First-principles data

Q: What does PBEsol+DMFT give for the neutral indium vacancy (V_In) (12-fold site) in CaMnIn5 (P4/mmm, tetragonal) (supercell of 28 atoms)?
A: The maximum long-time d-shell magnetic moment in the paramagnetic phase is 3.236 Bohr magnetons and the largest instantaneous d-electron local moment is 3.429 Bohr magnetons.

Task: estimate the PBEsol+DMFT result for TiZrO (P3m1).
Answer: maximum long-time d-shell magnetic moment in the paramagnetic phase 0.089 Bohr magnetons, largest instantaneous d-electron local moment 1.526 Bohr magnetons and quasi-particle mass in units of the bare band mass 1.144

Task: estimate the PBEsol+DMFT result for TiTaTe (P4/nmm, tetragonal).
Answer: maximum long-time d-shell magnetic moment in the paramagnetic phase 0.115 Bohr magnetons, largest instantaneous d-electron local moment 1.623 Bohr magnetons and quasi-particle mass in units of the bare band mass 1.103

Task: estimate the PBEsol+DMFT result for MnN (I4/mmm, tetragonal).
Answer: maximum long-time d-shell magnetic moment in the paramagnetic phase 3.274 Bohr magnetons and largest instantaneous d-electron local moment 3.529 Bohr magnetons

Task: estimate the PBEsol+DMFT result for the (10-10) face of Mo2CrRuN4 (P-3m1, trigonal) (9.7 Å thick film).
Answer: maximum long-time d-shell magnetic moment in the paramagnetic phase 1.020 Bohr magnetons, largest instantaneous d-electron local moment 2.169 Bohr magnetons and quasi-particle mass in units of the bare band mass 1.523

Q: What does PBEsol+DMFT give for V8Ga2C3N3 (P-3m1, trigonal)?
A: The maximum long-time d-shell magnetic moment in the paramagnetic phase is 0.395 Bohr magnetons and the largest instantaneous d-electron local moment is 1.832 Bohr magnetons.

Task: estimate the PBEsol+DMFT result for Mg6YTi (P4/mmm, tetragonal).
Answer: maximum long-time d-shell magnetic moment in the paramagnetic phase 2.228 Bohr magnetons and largest instantaneous d-electron local moment 2.633 Bohr magnetons

Q: What does PBEsol+DMFT give for a 2D form of Sn2NiF6 (P-3, trigonal) (number of layers: 2)?
A: The maximum long-time d-shell magnetic moment in the paramagnetic phase is 1.931 Bohr magnetons and the largest instantaneous d-electron local moment is 1.949 Bohr magnetons.

Q: What does PBEsol+DMFT give for a substitutional tellurium impurity at the iron site (Te_Fe) in alpha-BiFeO3 (1-in-8 replacement)?
A: The maximum long-time d-shell magnetic moment in the paramagnetic phase is 4.731 Bohr magnetons and the largest instantaneous d-electron local moment is 4.756 Bohr magnetons.

Q: What does PBEsol+DMFT give for a substitutional tin impurity at the aluminum site (Sn_Al) in L21 Co2FeAl (1-in-8 replacement)?
A: The maximum long-time d-shell magnetic moment in the paramagnetic phase is 2.584 Bohr magnetons and the largest instantaneous d-electron local moment is 2.787 Bohr magnetons.

Q: What does PBEsol+DMFT give for the (110) face of Mg2Sc2MnS6 (C2/m, monoclinic) (10.4 Å thick film)?
A: The maximum long-time d-shell magnetic moment in the paramagnetic phase is 4.763 Bohr magnetons and the largest instantaneous d-electron local moment is 4.788 Bohr magnetons.

Q: What does PBEsol+DMFT give for a substitutional iron impurity at the copper site (Fe_Cu) in CuAu-ordered CuInS2 (P-4m2, tetragonal) (1-in-8 replacement)?
A: The maximum long-time d-shell magnetic moment in the paramagnetic phase is 2.809 Bohr magnetons and the largest instantaneous d-electron local moment is 2.875 Bohr magnetons.

Q: What does PBEsol+DMFT give for Rh substituting for Si in Mn3Si (Fm-3m) (1 in 8)?
A: The maximum long-time d-shell magnetic moment in the paramagnetic phase is 2.753 Bohr magnetons and the largest instantaneous d-electron local moment is 3.097 Bohr magnetons.

Task: estimate the PBEsol+DMFT result for the (001) surface of NbO2 (P21/c) (5.1 Å film).
Answer: maximum long-time d-shell magnetic moment in the paramagnetic phase 0.042 Bohr magnetons and largest instantaneous d-electron local moment 1.433 Bohr magnetons

Q: What does PBEsol+DMFT give for MnNi2Cu (I4/mmm, tetragonal)?
A: The maximum long-time d-shell magnetic moment in the paramagnetic phase is 3.341 Bohr magnetons and the largest instantaneous d-electron local moment is 3.535 Bohr magnetons.

Q: What does PBEsol+DMFT give for CdCl2-type CoCl2?
A: The maximum long-time d-shell magnetic moment in the paramagnetic phase is 2.875 Bohr magnetons and the largest instantaneous d-electron local moment is 2.897 Bohr magnetons.

Q: What does PBEsol+DMFT give for the (10-10) face of Ti3Co2Cu (P-3m1, trigonal) (10.9 Å thick film)?
A: The maximum long-time d-shell magnetic moment in the paramagnetic phase is 0.455 Bohr magnetons, the largest instantaneous d-electron local moment is 1.714 Bohr magnetons and the quasi-particle mass in units of the bare band mass is 1.401.

Q: What does PBEsol+DMFT give for a substitutional palladium impurity at the lutetium site (Pd_Lu) in M'-type LuTaO4 (1-in-4 replacement)?
A: The maximum long-time d-shell magnetic moment in the paramagnetic phase is 0.752 Bohr magnetons and the largest instantaneous d-electron local moment is 1.188 Bohr magnetons.

Task: estimate the PBEsol+DMFT result for NbWSe4 (Pm, monoclinic).
Answer: maximum long-time d-shell magnetic moment in the paramagnetic phase 0.141 Bohr magnetons, largest instantaneous d-electron local moment 1.699 Bohr magnetons and quasi-particle mass in units of the bare band mass 1.065

Task: estimate the PBEsol+DMFT result for the (110) face of Ni8Cu (I4/mmm, tetragonal) (10.4 Å thick film).
Answer: maximum long-time d-shell magnetic moment in the paramagnetic phase 0.740 Bohr magnetons, largest instantaneous d-electron local moment 1.038 Bohr magnetons and quasi-particle mass in units of the bare band mass 3.507

Task: estimate the PBEsol+DMFT result for Ta2Mn3Ge (R-3m, rhombohedral).
Answer: maximum long-time d-shell magnetic moment in the paramagnetic phase 1.187 Bohr magnetons and largest instantaneous d-electron local moment 2.290 Bohr magnetons

Task: estimate the PBEsol+DMFT result for Hf8Co4CuRh3 (I4/mmm).
Answer: maximum long-time d-shell magnetic moment in the paramagnetic phase 0.502 Bohr magnetons, largest instantaneous d-electron local moment 1.498 Bohr magnetons and quasi-particle mass in units of the bare band mass 1.437

Task: estimate the PBEsol+DMFT result for the neutral copper vacancy (V_Cu) (next to 3 Ag and 9 Cu) in CoAgCu3 (R3m, rhombohedral) (supercell of 35 atoms).
Answer: maximum long-time d-shell magnetic moment in the paramagnetic phase 1.109 Bohr magnetons and largest instantaneous d-electron local moment 1.686 Bohr magnetons

Task: estimate the PBEsol+DMFT result for a substitutional cobalt impurity at the chromium site (Co_Cr) in CrGaAl2 (I4/mmm, tetragonal) (1-in-8 replacement).
Answer: maximum long-time d-shell magnetic moment in the paramagnetic phase 1.926 Bohr magnetons and largest instantaneous d-electron local moment 2.616 Bohr magnetons